First-principles data

Within transition-state theory on r2SCAN+rVV10, the reaction O-Si(NMe2)3* + NH3 → O-Si(NH2)(NMe2)2* + HNMe2 (co-reactant's ligand exchange; following O-H* + Si(NMe2)4 → O-Si(NMe2)3* + HNMe2; the grafted Si is bonded to one O of the surface) on OH-terminated α-cristobalite SiO2(101) with 4.9 OH nm⁻² as single silanols (1.63 nm² surface cell) (remark: this method missed its lab check on barriers; a higher saddle may lie on the way) is found to have a log10 of the number of barrier crossings per second per free site from the gas at 1 Torr and 100 °C of -11.1, a log10 of the number of barrier crossings per second per free site from the gas at 1 Torr and 200 °C of -8.7, a log10 of the number of barrier crossings per second per free site from the gas at 1 Torr and 300 °C of -7.1, a log10 of the number of barrier crossings per second per free site from the gas at 1 Torr and 400 °C of -5.9, a base-10 logarithm of the forward reaction rate constant (s⁻¹) from the adsorbed complex at 100 °C of -9.6 and a base-10 logarithm of the forward reaction rate constant (s⁻¹) from the adsorbed complex at 200 °C of -5.4.
Within transition-state theory on HSE06-D3(BJ)//r2SCAN+rVV10, the reaction O-H* + InCp → O-In* + CpH (first ligand exchange) on hydroxylated wurtzite ZnO(0001) (5.6 bridging OH nm⁻²) (surface cell area 1.08 nm²) (remark: r2SCAN+rVV10 missed its lab check on barriers; the polar slab has an unscreened field; the products lie above the transition state) is found to have a log10 of the number of barrier crossings per second per free site from the gas at 1 Torr, 400 °C of 2.6, a log10 of the surface reaction rate constant in s⁻¹, starting from the adsorbed state, at 100 °C of -5.1, a log10 of the surface reaction rate constant in s⁻¹, starting from the adsorbed state, at 200 °C of -1.4, a log10 of the surface reaction rate constant in s⁻¹, starting from the adsorbed state, at 300 °C of 1.1 and a log10 of the surface reaction rate constant in s⁻¹, starting from the adsorbed state, at 400 °C of 2.8.
Within transition-state theory on HSE06-D3(BJ)//r2SCAN+rVV10 with a ωB97M-V cluster correction, the etch step (*Ge)GeF3 + H2O(g) → *GeH + GeF3(OH)(g) (H2O breaking the last Ge-Ge back bond) on Ge(111), with one H on each top Ge atom (1.25 nm² cell) (remark: r2SCAN+rVV10 missed its lab check on barriers) is found to have a decadic logarithm of the barrier-crossing frequency per vacant site in s⁻¹ from the gas at 1 Torr and 25 °C of -32.9, a decadic logarithm of the barrier-crossing frequency per vacant site in s⁻¹ from the gas at 1 Torr and 250 °C of -17.8, a decadic logarithm of the barrier-crossing frequency per vacant site in s⁻¹ from the gas at 1 Torr and 600 °C of -9.6, a log10 k (k in s⁻¹, reaction from the adsorbed state, 25 °C) of -27.5, a log10 k (k in s⁻¹, reaction from the adsorbed state, 250 °C) of -10.5 and a log10 k (k in s⁻¹, reaction from the adsorbed state, 600 °C) of -1.5.
Within transition-state theory on rev-vdW-DF2//r2SCAN+rVV10, the reaction O-Sn(iPr)(NMe2)2* + H2O → O-Sn(iPr)(NMe2)(OH)* + HNMe2 (co-reactant's ligand exchange; following O-H* + Sn(iPr)(NMe2)3 → O-Sn(iPr)(NMe2)2* + HNMe2; the grafted Sn is bonded to one O of the surface) on hydroxylated rutile SnO2(110) with terminal OH at 4.7 nm⁻² and bridging OH at 4.7 nm⁻² (surface cell area 1.29 nm²) (remark: r2SCAN+rVV10 missed its lab check on barriers; a lower path may exist; sensitive to the slab's thickness) is found to have a log10 of the number of barrier crossings per second per free site from the gas at 1 Torr, 200 °C of 4.8, a log10 of the number of barrier crossings per second per free site from the gas at 1 Torr, 300 °C of 4.3, a log10 of the number of barrier crossings per second per free site from the gas at 1 Torr, 400 °C of 4.0, a log10 of the surface reaction rate constant in s⁻¹, starting from the adsorbed state, at 100 °C of 8.1, a log10 of the surface reaction rate constant in s⁻¹, starting from the adsorbed state, at 200 °C of 8.9 and a log10 of the surface reaction rate constant in s⁻¹, starting from the adsorbed state, at 300 °C of 9.5.
Within transition-state theory on RPBE//r2SCAN+rVV10, the etch step (*Si)3CH + CF3(g) → (*Si)3C• + CHF3(g) (CF3• taking H) on 4H-SiC(000-1) surface with each topmost C atom terminated by one H atom (0.98 nm² supercell) (remark: r2SCAN+rVV10 missed its lab check on barriers; on the hexagonally stacked one of this polytype's two terraces; semilocal DFT tends to lower or remove radicals' barriers) is found to have a decadic logarithm of the barrier-crossing frequency per vacant site in s⁻¹ from the gas at 1 Torr and 25 °C of -1.1, a decadic logarithm of the barrier-crossing frequency per vacant site in s⁻¹ from the gas at 1 Torr and 250 °C of 0.5 and a decadic logarithm of the barrier-crossing frequency per vacant site in s⁻¹ from the gas at 1 Torr and 600 °C of 1.5.
The ligand transfer O* + SOBr2 → O-SOBr* + Br*, which hands Br to a top Mo atom (originally bonded to 6 O) on bare α-MoO3(010) (1.29 nm² cell) was studied in transition-state theory on RPBE//r2SCAN+rVV10 (remark: not checked against measurements; a higher saddle may lie on the way; a lower path may exist; the slab may be too thin), where its common logarithm of the reaction frequency per free site in s⁻¹ at 150 °C, gas supplied at 1 Torr equals -30.9, its common logarithm of the reaction frequency per free site in s⁻¹ at 250 °C, gas supplied at 1 Torr equals -25.0 and its common logarithm of the reaction frequency per free site in s⁻¹ at 350 °C, gas supplied at 1 Torr equals -21.0.
Within transition-state theory on RPBE//r2SCAN+rVV10, the ligand transfer F* + GeCl4 → Cl* + GeFCl3, which hands Cl to a top Sc atom (originally bonded to 5 F) on ScF3(100) surface at its five-coordinated site (surface unit cell of 1.62 nm²) (remark: r2SCAN+rVV10 missed its lab check on barriers) is found to have a common logarithm of the reaction frequency per free site in s⁻¹ at 150 °C, gas supplied at 1 Torr of -11.7, a common logarithm of the reaction frequency per free site in s⁻¹ at 250 °C, gas supplied at 1 Torr of -9.5 and a common logarithm of the reaction frequency per free site in s⁻¹ at 350 °C, gas supplied at 1 Torr of -7.9.
Within transition-state theory on HSE06-D3(BJ)//r2SCAN+rVV10 with a ωB97M-V cluster correction, the etch step (*Si)2(*SiBr)SiBr + Cl(g) → (*Si)2SiBrCl + *SiBr• (Cl• breaking the Si-Si dimer bond) on Si(100)-(2×1), with one Br on each dimer atom (1.18 nm² cell) (remark: r2SCAN+rVV10 missed its lab check on barriers; a barrierless path may exist; semilocal DFT tends to lower or remove radicals' barriers; without the halogen atom's spin-orbit coupling) is found to have a common logarithm of the reaction frequency per free site in s⁻¹ at 25 °C, gas supplied at 1 Torr of 0.2, a common logarithm of the reaction frequency per free site in s⁻¹ at 250 °C, gas supplied at 1 Torr of 2.0 and a common logarithm of the reaction frequency per free site in s⁻¹ at 600 °C, gas supplied at 1 Torr of 3.0.